Within rev-vdW-DF2//r2SCAN+rVV10, the reaction C4H9S* → C4H8 + SH* at a full inhibitor layer of butanethiol (bound by BuSH → C4H9S* + ½ H2; 5.9 per nm²) on Cu(100) (clean surface) (1.01 nm² cell) (remark: r2SCAN+rVV10 missed its lab check on layers' densities and losses) is found to have a kinetic barrier of 1.56 eV, a ΔE_rxn to the adsorbed products of 1.05 eV, a ΔE_rxn to the separated products of 1.05 eV and an E_des of the gaseous product of 0.00 eV.
Within rev-vdW-DF2//r2SCAN+rVV10, tricarbonyl(trimethylenemethane)ruthenium adsorbed on a full inhibitor layer of (dimethylamino)trimethylsilane (bound by SiMe3(NMe2) + H* → SiC3H9* + C2H7N; 2.5 per nm²), less one molecule per cell, on α-cristobalite SiO2(101) with 4.9 single silanols per nm² (1.63 nm² cell) (remark: not checked against measurements) is found to have a molecular adsorption energy (negative if bound) of -0.63 eV.
Within transition-state theory on r2SCAN+rVV10, the reaction [C6H6N]* + Ru(tmm)(CO)3 → [C6H6N]Ru(tmm)(CO)2* + CO (Ru(tmm)(CO)3 = tricarbonyl(trimethylenemethane)ruthenium) at a full inhibitor layer of aniline (bound by aniline → C6H6N* + H*; 1.7 per nm²), less one molecule per cell, on adsorbate-free amorphous HfO2 (1.19 nm² cell, gas at 10 Pa) (remark: not checked against measurements; an unconfirmed saddle; one patch of a glass that a learned potential made; the reference layer relaxed to a lower form; with estimated vibrations) is found to have a log10 of the forward prefactor in s⁻¹ at 250 °C, with the adsorbed state as the initial state of 13.4 and a log10(k/s⁻¹) from the adsorbed state at 250 °C of -2.8.
The reaction F* + MoCl5 → Cl* + MoFCl4 on amorphous Al2O3 slab terminated by 7.2 F per nm² (1.11 nm² cell, gas at 10 Pa) was studied in transition-state theory on r2SCAN+rVV10 (remark: not checked against measurements; one patch of a glass that a learned potential made; other bonds change too; the slab has a lower form; with estimated vibrations), where its Ea for desorption of the gaseous product (Arrhenius, 250 °C) equals 2.73 eV, its log10 of the prefactor of desorption of the gaseous product in s⁻¹ at 250 °C equals 17.1 and its lg(k_des/s⁻¹) for gaseous product desorption, T = 250 °C equals -9.2.
The reaction Ru(EtCp)2 → C14H17Ru* + H* (by C-H scission; Ru(EtCp)2 = bis(ethylcyclopentadienyl)ruthenium) at a full inhibitor layer of octylphosphonic acid (bound by OctPO3H2 → PC8H18O3* + ½ H2; 5.7 per nm²) on bare Ru(0001) (1.57 nm² cell, gas at 10 Pa) was studied in transition-state theory on rev-vdW-DF2//r2SCAN+rVV10 (remark: not checked against measurements; a structure isn't fully relaxed; a surface atom is drawn up, over an unknown barrier; from a constrained structure, not a true saddle; with estimated vibrations), where its log10(k/s⁻¹) from the adsorbed state at 250 °C equals -106.8.
Within r2SCAN+rVV10, the reaction LaCp3 → C15H14La* + H* (by C-H scission, on the surface's metal atoms; LaCp3 = tris(cyclopentadienyl)lanthanum) on bare TiN(100) (1.16 nm² cell) (remark: not checked against measurements) is found to have a reaction energy with the products still adsorbed, referenced to the separated reactants of -1.32 eV.
The reaction HfCl4 → HfCl3* + Cl* at a full inhibitor layer of (dimethylamino)trimethylsilane (bound by SiMe3(NMe2) → SiC5H14N* + ½ H2; 1.9 per nm²), less one molecule per cell, on bare cubic TaN(100), distorted (1.54 nm² cell) was studied in r2SCAN+rVV10 (remark: its electronic state is in doubt; the ideal slab's distortion is peculiar to this cell), where its Bader partial charge on the reacting Ta atom in the transition-state structure equals 1.55 e, its Bader partial charge on the reacting N atom in the transition-state structure equals -1.59 e, its Bader partial charge on the reacting Hf atom in the transition-state structure equals 2.12 e and its Bader partial charge on the reacting Cl atom in the transition-state structure equals -0.71 e.
Mo(CO)6 adsorbed on a full inhibitor layer of trimethoxy(phenyl)silane (bound by SiPh(OMe)3 → SiC9H13O3* + ½ H2; 1.3 per nm²), less one molecule per cell, on W(110) (clean surface) (1.48 nm² cell) was studied in r2SCAN+rVV10 (remark: the adsorbed molecule has taken so much charge that it has all but reacted), where its shortest distance from the molecule's C to the surface's W equals 2.07 Å, its z-position of the precursor Mo relative to the top heavy atom of the undisturbed layer equals -2.8 Å and its adsorbate net charge from Bader analysis equals -3.79 e.